Calculations on the reaction Ir(CH2CHCH2)3* → Ir(CH2CHCH2)2(CH2CHCH)* + H* on Ir(211) precovered with 7.7 NH per nm² (1.82 nm² cell) with harmonic transition-state theory on rev-vdW-DF2 (remark: this method missed its lab check on clean surfaces' barriers; the layer rearranges into a higher form than its reference, and a lower one may exist; may be too fast, as any rise to the separated fragments isn't counted) yield a log₁₀ of the forward rate constant kf (s⁻¹) at 200 °C of 11.5, a log₁₀ of the forward rate constant kf (s⁻¹) at 300 °C of 11.7, a log₁₀ of the forward rate constant kf (s⁻¹) at 400 °C of 11.8 and a log10 of the probability of reaction per impinging gas molecule at 300 °C, provided the layer does not block it of 0.0.